First-principles data

* initially bare α-MoO3(010), after replacing 0.8 O per nm² by S, reaction O(surface) + H2S(g) → S(surface) + H2O(g), 1.29 nm² cell: r²SCAN+rVV10 (remark: not checked against measurements; the slab may be too thin) average ΔE of reaction over the coverage range from zero to the present coverage -0.11 eV
* initially bare NbN(100) after substitution of 10.3 N/nm² by O, reaction N(surface) + 1/2 O2(g) → O(surface) + 1/2 N2(g), 0.78 nm² cell: rev-vdW-DF2//r²SCAN+rVV10 (remark: not checked against measurements; a rebuilt layer, which a real surface needn't reach) average ΔE of reaction over the coverage range from zero to the present coverage -1.90 eV
* initially bare rutile SnO2(110), after replacing 4.7 O per nm² by S, reaction O(surface) + H2S(g) → S(surface) + H2O(g), 1.29 nm² cell: r²SCAN+rVV10 (remark: not checked against measurements; sensitive to the slab's thickness) average ΔE of reaction over the coverage range from zero to the present coverage -0.54 eV, incremental reaction energy, averaged from 3.1 per nm² up to this coverage -0.52 eV
* rearranged bare β-Si3N4(0001) after chlorine adsorption to a coverage of 2.7 nm⁻², reaction Cl(g) → Cl(surface), 1.50 nm² cell: r²SCAN+rVV10 (remark: not checked against measurements; a rebuilt layer, which a real surface needn't reach; its edge-sharing tetrahedra may be unusually reactive) average ΔE of reaction over the coverage range from zero to the present coverage -3.66 eV
* Br/Rh(111) with 12.1 Br atoms nm⁻² adsorbed on the originally clean surface, reaction 1/2 Br2(g) → Br(surface), 0.75 nm² cell: rev-vdW-DF2//r²SCAN+rVV10 (remark: r2SCAN+rVV10 missed its lab check; a rebuilt layer, which a real surface needn't reach; r2SCAN+rVV10's magnetism here may be an artefact) average ΔE of reaction over the coverage range from zero to the present coverage -1.22 eV, incremental reaction energy, averaged from 8.0 per nm² up to this coverage -0.43 eV
* (0001) face of hexagonal La2O3, initially bare, after each of 5.8 O per nm² is replaced by 2 F, reaction O(surface) + F2(g) → 2 F(surface) + 1/2 O2(g), 1.20 nm² cell: HSE06//r²SCAN+rVV10 (remark: not checked against measurements; a rebuilt layer, which a real surface needn't reach; the slab may be too thin) average ΔE of reaction over the coverage range from zero to the present coverage -6.50 eV
* initially bare W(100), after adsorbing 20.0 F per nm², reaction F(g) → F(surface), 0.80 nm² cell: rev-vdW-DF2//r²SCAN+rVV10 (remark: r2SCAN+rVV10 missed its lab check; a rebuilt layer, which a real surface needn't reach; r2SCAN+rVV10's magnetism here may be an artefact) average ΔE of reaction over the coverage range from zero to the present coverage -5.00 eV
* InP (110) surface, bare before adsorption, with 5.4 × 10¹⁴ Br atoms/cm² adsorbed, reaction Br(g) → Br(surface), 1.47 nm² cell: r²SCAN+rVV10 (remark: this method missed its lab check on metals; a rebuilt layer, which a real surface needn't reach) average ΔE of reaction over the coverage range from zero to the present coverage -2.93 eV
* GaAs (110) surface, bare before adsorption, with 1.5 × 10¹⁴ F atoms/cm² adsorbed, reaction HF(g) → F(surface) + 1/2 H2(g), 1.35 nm² cell: HSE06//r²SCAN+rVV10 (remark: r2SCAN+rVV10 missed its lab check on metals; a rebuilt layer, which a real surface needn't reach) average ΔE of reaction over the coverage range from zero to the present coverage -0.17 eV
* initially bare GaN(10-10), after adsorbing 6.1 Cl per nm², reaction 1/2 Cl2(g) → Cl(surface), 0.99 nm² cell: RPBE//r²SCAN+rVV10 (remark: not checked against measurements; a rebuilt layer, which a real surface needn't reach) average ΔE of reaction over the coverage range from zero to the present coverage -1.18 eV, incremental reaction energy, averaged from 4.1 per nm² up to this coverage -1.36 eV
* O adsorbed at 0.8 per nm² on H-terminated Ge(111) (one H on each top Ge), reaction O(g) → O(surface), 1.25 nm² cell: HSE06//r²SCAN+rVV10 (remark: r2SCAN+rVV10 missed its lab check on metals) average ΔE of reaction over the coverage range from zero to the present coverage -5.16 eV
* ZrN (100) surface, bare before adsorption, with 2.4 × 10¹⁴ Cl atoms/cm² adsorbed, reaction 1/2 Cl2(g) → Cl(surface), 0.84 nm² cell: rev-vdW-DF2//r²SCAN+rVV10 (remark: not checked against measurements) average ΔE of reaction over the coverage range from zero to the present coverage -3.06 eV, incremental reaction energy, averaged from 1.2 per nm² up to this coverage -2.97 eV
* initially bare Si(111), with adatoms and rest atoms (2×2), after adsorbing 2.6 F per nm², reaction HF(g) → F(surface) + 1/2 H2(g), 1.53 nm² cell: RPBE//r²SCAN+rVV10 (remark: r2SCAN+rVV10 missed its lab check on metals; a rebuilt layer, which a real surface needn't reach) average ΔE of reaction over the coverage range from zero to the present coverage -1.76 eV
* initially bare amorphous Al2O3, after replacing 0.9 O per nm² by S, reaction O(surface) + 1/2 S2(g) → S(surface) + 1/2 O2(g), 1.11 nm² cell: r²SCAN+rVV10 (remark: not checked against measurements; one patch of a glass that a learned potential made) average ΔE of reaction over the coverage range from zero to the present coverage 1.85 eV
* 4H-SiC(0001), with one H on each top Si atom, after replacing 12.2 H per nm² by Br, reaction H(surface) + 1/2 Br2(g) → Br(surface) + 1/2 H2(g), 0.98 nm² cell: HSE06//r²SCAN+rVV10 (remark: r2SCAN+rVV10 missed its lab check on metals; a rebuilt layer, which a real surface needn't reach; on the hexagonally stacked one of this polytype's two terraces) average ΔE of reaction over the coverage range from zero to the present coverage -0.13 eV
* Br/Ir(100) with 10.2 Br atoms nm⁻² adsorbed on the originally clean surface, reaction 1/2 Br2(g) → Br(surface), 1.18 nm² cell: rev-vdW-DF2//r²SCAN+rVV10 (remark: r2SCAN+rVV10 missed its lab check) average ΔE of reaction over the coverage range from zero to the present coverage -1.45 eV, incremental reaction energy, averaged from 6.8 per nm² up to this coverage -0.44 eV